Computed values

Crystal  Case  Theory  Remark  Percolation barrier for permeation through the glass, measured from the free gas [eV]  Percolation barrier for diffusion through the glass, measured from the deepest site [eV]
SiO2 in non-crystalline form  one CO2 molecule, at one cell's bottleneck, in a ring of 9 Si and 9 O atoms, centred 2.19 Å from the nearest atom of the undisturbed glass, closest contact C to O 2.53 Å  rev-vdW-DF2 on r2SCAN+rVV10 geometries  not checked against measurements; a learned potential made the glass  0.91  1.39
low-k organosilicate glass (SiCOH) with a 2:3 CH3:Si ratio (Si27C18O45H54 supercell)  one HCl molecule, at one cell's bottleneck, centred 1.96 Å from the nearest atom of the undisturbed glass, closest contact H to O 1.91 Å  r2SCAN on r2SCAN+rVV10 geometries  not checked against measurements; the glass is a bond-switching model; a lower path may be missing  0.06  0.30